Computed values

Q: What does r²SCAN give for CuCr2Mn2O8 (space group Cmce)?
A: The net magnetic moment is 0.9 μB/atom.

Q: What does GGA-PBEsol give for Co5Pd3SiGe3 (space group P3m1) (on the lattice of Co5Ni3SiGe3)?
A: The mean distance to the nearest neighbour is 2.312 Å and the mean distance from the Pd site to its first shell of neighbours is 2.583 Å.

Task: estimate the GGA-PBEsol result for WC-type niobium(III) nitride.
Answer: lattice constant a 2.933 Å, lattice constant c 2.855 Å, density 8.344 g/cm³ and mean distance to the nearest neighbour 2.215 Å
Measurements on it find a = 2.95, c = 2.772 Å (WC type, N-deficient, NbN0.80-NbN0.90). Measurements on NbN (hexagonal) find a density of 8.43 g/cm³.

Q: What does DFT-LDA give for CoNiSi$_{4}$ (space group P4/mmm) (biaxially strained by +0.5% in the (001) plane)?
A: The calculated band gap is 0.0 eV.

Q: What does GGA-PBE give for LiLaTi2O6 (space group P4/mmm) (remark: doubtful)?
A: The mean electron effective mass is 0.64 m_e.

Task: estimate the r²SCAN result for sodium metagermanate (space group Cmc2$_{1}$) (biaxially strained by +3% in the (001) plane).
Answer: mean in-plane stress, positive in tension 3.521 GPa

Q: What does r²SCAN give for HfZrSe2Te2 (space group P2/m) (on the lattice of HfPtSe2Te2)?
A: The mean distance to the nearest neighbour is 2.718 Å and the mean distance from the Zr site to its 6 nearest neighbours is 2.745 Å.

Task: estimate the MACE-MPA-0 (machine-learned potential) result for RhCo (space group R$\bar{3}$m).
Answer: volume 13 Å³/atom

Q: What does optB88-vdW give for HfNb$_{2}$N$_{3}$ (space group P$\bar{3}$m1)?
A: The density of states within about 0.2 eV of the Fermi level is 0.437 states/eV per atom.

Q: What does GGA-PBE give for Pt$_{3}$Cu (space group Pmmm) (at a pressure of 7.5 GPa)?
A: The lowest optical phonon at the zone centre (negative if imaginary) is 70.60 cm⁻¹.

Task: estimate the SevenNet-0 (machine-learned potential) result for Ga$_{2}$AsBi (space group P$\bar{4}$m2) (biaxially strained by -1.5% in the (110) plane).
Answer: lowest optical phonon at the zone centre (negative if imaginary) 60.14 cm⁻¹

Task: estimate the GGA-PBEsol result for W$_{4}$GeC$_{3}$ (space group P$\bar{4}$3m).
Answer: volume 15 Å³/atom